Computed values

Q: What does r2SCAN on HSE06 geometries give for a Be dopant on a Si site (BeSi) in 4H-SiC (4H polytype, charge 0, spin 1, on the hexagonal site of Si, about Cs symmetry, nucleus: Si with 4 C at 1.87 to 1.89 Å, 1.87 Å from the atom with the most spin, mean of 2 alike) (remark: the isotropic part lacks core polarization)?
A: The isotropic ²⁹Si hyperfine coupling a is 10.9 MHz and the axial ²⁹Si hyperfine coupling b (A∥ = a + 2b) is 0.24 MHz.

Q: What does harmonic transition-state theory on r2SCAN+rVV10//rev-vdW-DF2 give for Rh(cyclo[CCHCHCHCH])(cod)* dissociation on Rh(100) (yielding Rh(cod)* + cyclo[CCHCHCHCH]*) (cod: 1,5-cyclooctadiene) (remark: the same calculation in rev-vdW-DF2 missed its lab check on barriers)?
A: The log10 of the backward rate constant in s⁻¹ (300 °C, per site at unit coverages) is 11.8.

Task: estimate the DFT (r2SCAN) result for an In atom (neighbours O at 2.07, 2.15, 2.17 and 2.28 Å; H at 1.80 Å; nearest metal Ga at 2.95 Å; 1.8 Å from the defect) at an O vacancy holding one H (charge 0; as H on metal; the missing O was bonded to 1 In and 2 Ga; nearest metals Ga at 1.7 Å, In at 1.9 Å, Ga at 2.3 Å, Ga at 3.3 Å and In at 3.4 Å) in amorphous In-Ga oxide (In:Ga = 1:5) (remark: not checked against measurements; a learned potential made the glass; this method's Ga and In couplings were 30 to 70% too small in two measured radicals; the isotropic part lacks core polarization; this form is never the stable one in HSE06).
Answer: isotropic ¹¹⁵In hyperfine coupling -364 MHz, principal ¹¹⁵In hyperfine value (smallest in size) -292 MHz, principal ¹¹⁵In hyperfine value (middle in size) -397 MHz and principal ¹¹⁵In hyperfine value (largest in size) -404 MHz

Task: estimate the r2SCAN+rVV10 result for the reaction Si-O + H2S → Si-SH + H-O of one molecule with one Si-O bond in OSG (SiCOH) with one methyl group per three Si atoms (modeled as Si30C10O55H30) (single 1.62 Å bond picked for low TS energy, attacked Si 4-fold coordinated by O, leaving O 2-fold coordinated by Si, bond angle at that O 122°) (remark: barely checked against measurements; the glass is a bond-switching model; probably about 0.2 eV too low, to judge by coupled cluster on molecules).
Answer: transition-state energy (relative to the free gas and the empty glass) 1.15 eV and activation barrier (from the molecule's lowest state beside the bond) 1.58 eV

Task: estimate the transition-state theory on rev-vdW-DF2 result for a single Sb adatom on TiN(111), with a full layer of NH in the places of the next N (remark: the same calculation in r2SCAN+rVV10 missed its lab check on barriers; it has partly or wholly broken a bond of the surface; an idealized termination; the prefactor is assumed, and may be tenfold off).
Answer: rate per path of hopping in the easiest direction (25 °C) 0.035 s⁻¹, rate per path of hopping in the easiest direction (100 °C) 32 s⁻¹, rate per path of hopping in the easiest direction (250 °C) 82000 s⁻¹ and rate per path of hopping in the easiest direction (400 °C) 6.8e+06 s⁻¹

Task: estimate the r2SCAN on HSE06 geometries result for a B-on-N antisite defect (BN) in hexagonal BN (at the measured lattice, charge +1, spin 1/2, about C1 symmetry, nucleus: N with 3 B at 1.44 to 1.47 Å, 2.81 Å from the atom with the most spin) (remark: the state is in doubt; in a test radical the isotropic part was over 25% off the all-electron value).
Answer: isotropic ¹⁴N hyperfine coupling a 10.0 MHz and axial ¹⁴N hyperfine coupling b (A∥ = a + 2b) 2.61 MHz

Q: What does LAK ΔSCF on r2SCAN geometries give for a Ga atom (neighbours O at 1.86, 1.89, 2.07 and 2.10 Å; H at 1.67 Å; nearest metal Zn at 2.83 Å; 1.67 Å from the defect) at an O vacancy holding one H (charge +1; as H on metal; the missing O was bonded to 1 Ga and 3 Zn; nearest metals Ga at 1.9 Å, Zn at 2.0 Å, Zn at 2.5 Å, Zn at 2.6 Å and Zn at 3.5 Å) in amorphous gallium-zinc oxide (1:2 Ga:Zn) (remark: not checked against measurements; a learned potential made the glass; without the cell's charged background, about 0.2 eV higher per unit of positive charge)?
A: The core-level Ga 2p binding-energy shift (relative to its element's mean in the defect-free film) is 0.29 eV.

Task: estimate the DD-RSH-CAM result for a Sc dopant on a Li site (ScLi) in ferroelectric TaLiO3 in R3c, #161.
Answer: distance from the Sc atom to its nearest neighbour, O (charge +2) 2.06 Å, displacement of the Sc atom from the lattice site (charge +2) 0.03 Å, distance from the Sc atom to its nearest neighbour, O (charge +1) 2.06 Å and displacement of the Sc atom from the lattice site (charge +1) 0.10 Å

Task: estimate the r2SCAN ΔSCF on HSE06 geometries result for a Ga atom (bonded to 3 O at 1.82 to 1.89 Å and 1 N at 1.91 Å; bonded to the added N; 4.1 Å into the amorphous InGaZnO4 from the interface) at an O vacancy with added N (charge -1; 2.2 Å into the amorphous InGaZnO4 from the interface) in a stack of amorphous SiO2 on amorphous InGaZnO4 (model 2) (remark: atoms' shifts narrowly missed their lab check; one small model of the interface; includes a wider rearrangement of the stack).
Answer: core-level Ga 2p binding-energy shift (relative to the same atom without the defect) -0.46 eV

Q: What does LAK on r2SCAN geometries give for an In atom (bonded to 5 O; 2.90 Å from the defect) at interstitial H (charge +1; as a hydroxyl; nearest metals In at 2.4 Å, In at 2.6 Å, In at 2.7 Å, In at 2.9 Å and In at 3.0 Å) in In2O3 in the amorphous state (remark: such values missed their lab check, which had only other elements; a learned potential made the glass; the sign means little, as η is near 1)?
A: The quadrupole coupling C_Q of ¹¹⁵In is -204 MHz.

Task: estimate the DD-r2SCAN result for a Pt substitutional (PtC) in C in Fd-3m, #227 (spin-polarized, total moment 0 μB at charge state +2 and 1 μB at charge state +1) (remark: such barriers missed their lab check, and real ones can be far lower).
Answer: classical capture barrier from the configuration-coordinate curves (hole capture at charge +1) 1.15 eV and Marcus capture barrier (hole capture at charge +1) 0.92 eV

Task: estimate the LAK on r2SCAN geometries result for an In atom (bonded to 5 O; 2.65 Å from the defect) at interstitial H (charge -1; as a hydroxyl; nearest metals Zn at 2.2 Å, In at 2.4 Å, In at 2.5 Å, In at 2.7 Å and In at 3.1 Å) in amorphous indium-zinc oxide (5:1 In:Zn) (remark: such values missed their lab check, which had only other elements; a learned potential made the glass; the structure isn't a minimum in HSE06; it may ionize in a larger cell; metals trap two of the electrons, and in HSE06 such forms are almost never as stable as charge +1; includes a lasting rearrangement of the glass).
Answer: quadrupole coupling C_Q of ¹¹⁵In 209 MHz

Task: estimate the rev-vdW-DF2 result for the reaction Zr(CH3O)(MeCp)* → Zr(CH3O)* + (MeCp)* on Si-terminated ZrSi2(021) (axes c < a < b) (remark: this method puts whole depositions too far uphill).
Answer: reaction energy (each species adsorbed separately) 1.09 eV

Task: estimate the hybrid DFT (HSE06) result for a Ga substitutional paired with a S substitutional (GaGe–SGe) in diamond-cubic Ge (at the measured lattice, charge 0, spin 1/2, about C3v symmetry, nucleus: Ge with 4 Ge at 2.45 Å, 6.11 Å from the atom with the most spin, mean of 6 alike) (remark: the cell is far too small for this state; sensitive to the k-mesh; the isotropic part lacks core polarization).
Answer: principal ⁷³Ge hyperfine value (smallest in size) -17.3 MHz, principal ⁷³Ge hyperfine value (middle in size) -17.5 MHz and principal ⁷³Ge hyperfine value (largest in size) -18.7 MHz

Task: estimate the DFT (r2SCAN) result for MoPt2-type Pt2W (remark: not checked against measurements).
Answer: ballistic conductance per area (across the (111) plane) 1.03 ×10¹⁵ S/m² and ballistic conductance per area (mean over all planes) 0.846 ×10¹⁵ S/m²

Q: What does DFT (PBEsol) give for the band of the scissor of NH2 bonded to Si (2 modes per cell) at the reacting site after the step N-H* + RuCp2 → N-Ru(C5H5)* + CpH on β-Si3N4(0001) with 6.0 NH2 and 6.0 NH per nm² (1.5 nm² cell) (remark: not checked against measurements; the product may have lower forms; rough, from few k-points)?
A: The infrared intensity (per cell, summed over both in-plane directions) is 3.5 km/mol.

Q: What does DFT (r2SCAN) give for an O atom (bonded to 1 In and 2 Ga; 2.55 Å from the defect) at interstitial H (charge +1; as a hydroxyl; nearest metals Ga at 2.2 Å, Ga at 2.4 Å, Ga at 2.7 Å, Ga at 2.7 Å and Ga at 2.8 Å) in amorphous indium-gallium oxide (1:2 In:Ga) (remark: not checked against measurements; a learned potential made the glass; includes a lasting rearrangement of the glass; without the cell's charged background, about 0.2 eV higher per unit of positive charge; with the core hole its sign may differ)?
A: The initial-state O 1s binding-energy shift (relative to its element's mean in the defect-free film) is 0.09 eV and the initial-state O 1s binding-energy shift (relative to the same atom without the defect) is 0.07 eV.

Task: estimate the hybrid DFT (HSE06) result for interstitial H near the interface of SiO2 on the polar faces of GaN (1.5 Å into the amorphous SiO2 from interface 1, the Ga face, (0001), of GaN against SiO2, bonded to 1 O at charge +1, bonded to 1 Ga at charge -1, Fermi level at the VBM of GaN, against H2 molecules) (remark: one site in one model; the H stays a proton, with its electrons on the stack's own atoms; not checked against measurements).
Answer: formation energy (charge 0) 0.31 eV

Task: estimate the ωB97M-V/SMD//B3LYP-D4 result for the aqueous cleavage of the Si-O bond of SiF-O at a bridgehead of the cage Si(OSiH2O)3SiH (a cluster model of SiO2) by HF (3 further explicit waters, etchant at 1 mol/L, associative path) (remark: this method missed its lab check; in ωB97M-V/SMD it lies below a neighboring minimum, so is no barrier from that side).
Answer: Gibbs energy of the second transition state relative to the separated reactants (H transfer, 25 °C) 38.1 kJ/mol

Task: estimate the RPBE//r2SCAN+rVV10 result for the reaction Zr* + 4 F* + SiH4(g) → Zr vacancy + ZrHF3(g) + SiH3F(g) at a top Zr atom (originally bonded to 6 F) on ZrF4 (amorphous) (1.39 nm² supercell) (remark: r2SCAN+rVV10 missed its lab check on which materials etch; one site of one small amorphous model).
Answer: overall reaction energy per atom removed 2.47 eV

Task: estimate the harmonic transition-state theory on rev-vdW-DF2 result for the reaction CoCp2* → Co(cyclo[CCHCHCHCH])(Cp)* + H* on Co(0001) (remark: this method missed its lab check on barriers; an adsorbate's ring lies on the surface, and has nearly left its metal; it probably has a faster way to split).
Answer: log10 of the backward rate constant in s⁻¹ (300 °C, per site at unit coverages) -3.5

Q: What does rev-vdW-DF2 give for the reaction Hf(NH3)F* → Hf(NH3)* + F* on Hf/N-terminated HfN(100) (remark: this method missed its lab check)?
A: The activation barrier from the adsorbed reactant is 1.08 eV.

Q: What does RPBE//r2SCAN+rVV10 give for the ligand transfer F* + SiH4 → H* + SiH3F, which hands H to a top Li atom (originally bonded to 5 F) on LiF(100) surface (1.18 nm² supercell) (remark: not checked against measurements)?
A: The adsorption energy before reaction (negative if bound) is 0.13 eV and the reaction energy (from the separated reactants to the separated products, in the surface's lowest form found) is 1.40 eV.

Task: estimate the PBEsol on r2SCAN geometries result for Zn interstitial in a-Mo2C (seeded in the largest open-volume sites and relaxed, site-averaged) (remark: the same calculation in r2SCAN missed its lab check; a learned potential made the glass; single hops understate the barrier to diffusion).
Answer: barrier of the easiest single hop 1.38 eV and solution energy at the easiest hop's saddle (against bulk Zn) 2.91 eV

Q: What does PBE0-D3(BJ)/SMD//B3LYP-D4 give for the aqueous reaction of HCl with TiF3-NHTi(OH)3 (a model cluster for the oxidised surface of titanium nitride) that breaks the Ti–N bond (3 additional explicit water molecules, 1 M preassociated etchant, incoming ligand binds to the metal first) (remark: this method missed its lab check; the metal has fewer neighbors than in many solids, so may react far more easily than its film; the metal may hold too few waters; ωB97M-V's barriers on metals are below measured ones; forms with a further bridge, which can be much lower, were left out)?
A: The Gibbs energy barrier at 25 °C (largest rise from the reactants or any minimum reached first) is 41.6 kJ/mol and the log10 of the Eyring rate per bond in s⁻¹ (25 °C, 1 mol/L of preassociated etchant) is 5.5.

Q: What does LAK on r2SCAN geometries give for bulk ZnTe (F-43m) in which 3.12% of the tellurium sites are occupied by antimony (impurity density 5.6×10²⁰ cm⁻³) (periodically repeated neutral impurity, at the pure host's r2SCAN+rVV10 lattice constants, SOC not included) (remark: not checked against measurements)?
A: The energy of the conduction valley at L relative to the band edge (undoped host) is 0.255 eV and the change on doping in the energy of the conduction valley at L relative to the band edge is -0.006 eV.

Task: estimate the LAK on r2SCAN geometries result for a Zn atom (bonded to 4 O; to 5 O without the defect; 2.21 Å from the defect) at an O vacancy holding two H (charge 0; as two H on metals; the missing O was bonded to 2 In and 2 Zn; nearest metals In at 2.0 Å, Zn at 2.0 Å, Zn at 2.2 Å, In at 2.7 Å and Ga at 3.3 Å) in a-InGaZnO4 model prepared by cooling at 3 K/ps (remark: such values missed their lab check; a learned potential made the glass).
Answer: quadrupole coupling C_Q of ⁶⁷Zn 28.3 MHz

Task: estimate the r2SCAN+rVV10 result for rutile-structured TiO2 with 2 scandium substituted for titanium and 1 missing oxygen atom per 8 formula units (lowest arrangement found, (110) film clamped to the lattice of RuO2, space group Imm2) (remark: not checked against measurements; for one orientation of the dopants; the film keeps a shear from its dopants' order).
Answer: strain imposed on the film's plane through the basal lattice constant (positive if tensile) -3.69 % and strain imposed on the film's plane through lattice constant c (positive if tensile) 1.68 %

Task: estimate the PBEsol + non-self-consistent spin-orbit coupling on rescaled r2SCAN geometries result for a free-standing 1.16 nm diameter [110] nanowire of AuAl2 in Fm-3m (25 atoms per repeat, as Al16Au9).
Answer: density of states at the Fermi level 0.397 states/(eV atom)

Q: What does rev-vdW-DF2 give for subsurface interstitial F under the Si/Ti-terminated TiSi(210) surface (axes b < c < a, the most weakly bound atom of an adsorbed layer of 5.1 F atoms/nm² (5 per cell), with the others left on the surface, most stable site 2.15 to 4.3 Å deep)?
A: The vibrational frequency of F in the fixed host (lowest of three modes) is 240 cm⁻¹, the vibrational frequency of F in the fixed host (middle of three modes) is 392 cm⁻¹ and the vibrational frequency of F in the fixed host (highest of three modes) is 410 cm⁻¹.

Task: estimate the hybrid DFT (HSE06) result for an O vacancy with added F near the interface of HfO2/SiO2 on Si(001) (0.1 Å into amorphous SiO2 from interface 1, the upper Si(001) face against SiO2) (remark: one site in one model; not checked against measurements).
Answer: passivation reaction energy (negative if exothermic) exchanging atoms with F2 molecules (Fermi level at mid-gap of Si) -3.30 eV and passivation reaction energy (negative if exothermic) from HF, releasing 1/2 H2 (Fermi level at mid-gap of Si) -0.39 eV

Q: What does HISS give for a Fe dopant on a Ga site paired with interstitial H (Fe_Ga–H_i) in monoclinic Ga2O3 (6-fold O-coordinated Ga site, mean distance 2.00 Å, total magnetic moment 4 μB for q = +2 and 5 μB for q = +1) (remark: the pair isn't bound at some charges; such barriers missed their lab check, and real ones can be far lower)?
A: The classical capture barrier from the configuration-coordinate curves (electron capture at charge +2) is 1.93 eV.